ordered In<sub>0.5</sub>Al<sub>0.5</sub>N (Pmn2<sub>1</sub>), (001) biaxial strain, ε = +3% by GGA-PBE => average volume per atom 13.6 A^3/atom
SrNiInF<sub>7</sub> (C2/c) by PBE+U => average volume per atom 13.6 A^3/atom
ordered Hf<sub>0.5</sub>Zr<sub>0.5</sub>GeO<sub>4</sub> (I-4), (001) biaxial strain, ε = -2% by MACE-MPA-0+D3(BJ) (machine-learned potential) => average volume per atom 10.3 A^3/atom
GeSi3C3Sn (P3m1), +0.8% uniaxial strain along [11-20] by GFN1-xTB (tight binding) => average volume per atom 14.4 A^3/atom
ordered Hf<sub>0.5</sub>Zr<sub>0.5</sub>N (P-6m2) by PET-OMat-S (machine-learned potential) => average volume per atom 11.9 A^3/atom
ordered GaTe<sub>0.25</sub>Se<sub>0.75</sub> (P-3m1) by rev-vdW-DF2 => average volume per atom 26.4 A^3/atom
Ti<sub>2</sub>Ta<sub>2</sub>Ru<sub>5</sub>Ni (P4mm), under uniaxial strain of -1.2% in the [100] direction by PET-OMat-S (machine-learned potential) => average volume per atom 14.7 A^3/atom
Cs<sub>2</sub>NaAuCl<sub>6</sub> (I4/mmm), 6 GPa by GGA-PBE => average volume per atom 25.5 A^3/atom
Sn<sub>2</sub>GeSe<sub>3</sub> (P-3m1), (0001) biaxial strain, ε = -0.75% by MACE-MPA-0 (machine-learned potential) => average volume per atom 25.7 A^3/atom
Mg<sub>3</sub>Cd<sub>4</sub>SeTe<sub>6</sub> (Cm) by PET-OMat-S (machine-learned potential) => average volume per atom 34.5 A^3/atom
ordered Al<sub>0.75</sub>In<sub>0.25</sub>N (Cm), under uniaxial strain of -1.5% in the [010] direction by GGA-PBEsol => average volume per atom 11.5 A^3/atom
Mo<sub>3</sub>Al<sub>8</sub> (C2/m) by r²SCAN => average volume per atom 14.9 A^3/atom